Computed values

compound	symmetry	system	method	remark	result
Cu5Au6Ni	#71	-	r²SCAN	-	cell parameter a 4.055 Å; unit-cell edge length b 7.034 Å; c 12.13 Å; D_calc 14.96 g/cm^3; average nearest-neighbour interatomic distance 2.670 Å; closest atom–atom distance 2.662 Å
Nb3Ti3Hf2C4	#156	point defect P_C (site 3 of 4), on 1 of 16 sublattice sites	r²SCAN	-	cell parameter a 3.136 Å; c 20.08 Å; mean distance between the dopant and its 6 nearest neighbours 2.329 Å; ΔV_atom/V_atom 1.644 %
CoYGe2	#63	-	r²SCAN	-	cell parameter a 4.138 Å; unit-cell edge length b 16.45 Å; c 4.116 Å; D_calc 6.947 g/cm^3; average nearest-neighbour interatomic distance 2.478 Å; closest atom–atom distance 2.238 Å
CdGeTeO6	#149	-	HSE	-	cell parameter a 5.038 Å; c 4.910 Å
FeSn2	I4/mcm	Nb substituting for Fe, 25% Nb	r²SCAN	not the ground state	cell parameter a 6.721 Å; c 5.378 Å; mean distance between the dopant and its 10 nearest neighbours 2.866 Å; ΔV_atom/V_atom 4.763 %
GaInSSe	#12	-	r²SCAN+D3(BJ)	-	cell parameter a 10.68 Å; unit-cell edge length b 3.850 Å; c 10.12 Å
W5Al2C3	R-3m	Mo substituting for W (site 3 of 3), 1 in 20	r²SCAN	doubtful: the cells may differ in a second way, such as a distortion that only some of them made, so their differences needn't come from the stated change	cell parameter a 3.010 Å; c 48.62 Å; ΔV_atom/V_atom -0.070 %
AuNb2	-	thin (100)-oriented layer, around 8 Å in thickness	GGA-PBEsol	-	cell parameter a 3.350 Å; unit-cell edge length b 9.285 Å; average nearest-neighbour interatomic distance 2.713 Å; thickness excluding van der Waals radii 6.841 Å
NbIr	Pmma	Pt substituting for Nb (site 2 of 2), 1 in 12	r²SCAN	-	cell parameter a 13.72 Å; unit-cell edge length b 2.843 Å; c 4.837 Å; mean distance between the dopant and its 12 nearest neighbours 2.797 Å; ΔV_atom/V_atom -0.888 %
CuAgSr2As2	#187	point defect Se_As (next to 3 Ag), on 1 of 24 sublattice sites	r²SCAN	-	cell parameter a 4.416 Å; c 8.441 Å; mean distance between the dopant and its 3 nearest neighbours 2.636 Å; ΔV_atom/V_atom 0.199 %
Bi2Pd2Sr	#2	-	r²SCAN	-	cell parameter a 4.800 Å; unit-cell edge length b 4.931 Å; c 10.79 Å
Co6Ir	#187	point defect Pd_Co (site 4 of 7), 2.08% Pd doping	GGA-PBEsol	-	cell parameter a 2.543 Å; c 28.06 Å; mean distance between the dopant and its 12 nearest neighbours 2.573 Å; ΔV_atom/V_atom 0.735 %